[r²SCAN] RuMg7Y3 [P63/mmc], neutral Ru-site vacancy, at the Ru-rich extreme: unrelaxed defect formation energy = 1.40 eV, Δμ_tot = 0.0 μ_B